Calculations on a free-standing 1.08 nm thick (0001) film of Os (P63/mmc) (5 atomic layers, with 7.7 O atoms/nm² adsorbed in an ordered layer on the top face, 300 K, current along [1-100]) with PBEsol + non-self-consistent spin-orbit coupling on rescaled r2SCAN geometries (remark: not checked against measurements) yield a ballistic conductance per unit width G/W of 16.2 G₀/nm, an area-normalized ballistic conductance of 1.17 ×10¹⁵ S/m², a ballistic conductance per unit area relative to bulk of 1.07, a conductivity relative to bulk at the same constant relaxation time of 0.736 and a ballistic conductance normalised by that of the bare film for the same transport direction of 0.773.
Calculations on a free-standing 1.14 nm thick (110) film of Cu (Fm-3m) (9 atomic layers, with 5.5 H atoms/nm² adsorbed in an ordered layer on the top face, 300 K, current along [1-10]) with PBEsol on rescaled r2SCAN geometries (remark: not checked against measurements) yield a ballistic conductance per unit width G/W of 10.9 G₀/nm, an area-normalized ballistic conductance of 0.747 ×10¹⁵ S/m², a ballistic conductance per unit area relative to bulk of 0.631, a conductivity relative to bulk at the same constant relaxation time of 0.399 and a ballistic conductance normalised by that of the bare film for the same transport direction of 0.632.